compound, case, method, remark, "E(0/-1) − EV, with EV of amorphous Al2O3 [eV]"
H-decorated O vacancy near the interface of amorphous Al2O3 on amorphous SiO2, 0.5 Å into the amorphous SiO2 from interface 1, HISS, one site in one model; a metastable level in HSE06; the defect moves or rebonds away from this site; includes a wider rearrangement of the stack; the same calculation in HSE06 missed its lab check, 4.47